{"formula": "OH-terminated α-cristobalite SiO2(101) with 4.9 single Si-OH groups per nm²", "case": "band of the Hf-O stretch of O bonded to C and Hf (mixed with the skeletal bend at O bonded to C and Hf; rock of CH3 bonded to C; the higher in wavenumber of 2 such; one mode per cell) at the reacting site after the step O-H* + Hf(OEt)4 → O-Hf(OEt)3* + EtOH, 1.6 nm² supercell", "xc": "r2SCAN+rVV10", "remark": "not checked against measurements; the product may have lower forms", "absolute IR intensity A per cell (E-field perpendicular to the surface) [km/mol]": 0.6}
{"formula": "β-phase Si3N4 (0001) surface with areal densities of 6.0 OH/nm² and 6.0 NH/nm²", "case": "band of the bend of NH bonded to two Si (the higher in wavenumber of 2 such; one mode per cell) at the reacting site before the step O-H* + SiMe3(NMe2) → O-SiMe3* + HNMe2, 1.5 nm² supercell", "xc": "r2SCAN+rVV10", "remark": "not checked against measurements", "absolute IR intensity A per cell (E-field perpendicular to the surface) [km/mol]": 11}
{"formula": "amorphous InGaZnO4 with 6.9 OH per nm²", "case": "band of the Ga-O stretch of O bonded to Ga and Mo (mixed with the Mo-O stretch of O bonded to Ga and Mo; one mode per cell) at the reacting site before the step O-MoO2Cl* + H2O → O-MoO2(OH)* + HCl (earlier: MoO2Cl2 binds at O-H and loses Cl as HCl), 1.2 nm² cell", "xc": "DFT-PBEsol", "remark": "not checked against measurements; one small patch, and a learned potential made the glass; less sure, as it couples to atoms that were held; rough, from few k-points", "IR intensity per cell summed over both in-plane directions [km/mol]": 7.4}
{"formula": "adsorbate-free Mo(110)", "case": "band of the antisymmetric deformation of CH3 bonded to Mo and Si (mixed with the umbrella of CH3 bonded to Mo and Si; the lower in wavenumber of 2 such; one mode per cell) at the reacting site before the step Cl* + SiMe3* → SiMe3Cl (earlier: SiMe3Cl dissociates at its bond to Cl), 1.1 nm² supercell", "xc": "r2SCAN+rVV10", "remark": "not checked against measurements", "absolute IR intensity A per cell (E-field perpendicular to the surface) [km/mol]": 0.0}
{"formula": "otherwise H-terminated Si(110)", "case": "band of the rock of SiH3 bonded to Ge (mixed with the rock of SiH3 bonded to Si; 2 modes per cell) at the reacting site after the step Si2H6(g) → SiH3* + SiH3* (at two bonded surface atoms (bare Si and bare Ge)), 1.3 nm² supercell", "xc": "rev-vdW-DF2", "remark": "not checked against measurements; the product may have lower forms", "absolute IR intensity A per cell (E-field perpendicular to the surface) [km/mol]": 1.2}
{"formula": "amorphous HfO2 slab bearing 6.7 OH per square nanometer of surface", "case": "band of the bend of OH bonded to two Hf (mixed with the Hf-O stretch of OH bonded to two Hf; the 6th highest in wavenumber of 6 such; one mode per cell) at the reacting site before the step O-H* + O-HfCl3* → (O)2HfCl2* + HCl (earlier: HfCl4 binds at O-H and loses Cl as HCl), 1.2 nm² supercell", "xc": "rev-vdW-DF2", "remark": "not checked against measurements; one small patch, and a learned potential made the glass", "absolute IR intensity A per cell (E-field perpendicular to the surface) [km/mol]": 20}